crystal	space group	functional	minimum vertical band gap from one-shot GW with spin-orbit coupling [eV]	calculated G₀W₀+SOC gap difference Eg(direct) − Eg(fundamental) [eV]
Al4As4CdS	#8	G0W0 from r2SCAN (with r2SCAN's spin-orbit coupling added)	2.78	0.04
Ag2CdSSe3Si	#8	G0W0 from r2SCAN (with r2SCAN's spin-orbit coupling added)	1.74	0.08
BiNbO6Ti	#1	G0W0 from r2SCAN (with r2SCAN's spin-orbit coupling added)	4.05	0.18
LaAuO3	Pbcm	G0W0 from r2SCAN (with r2SCAN's spin-orbit coupling added)	3.62	0.00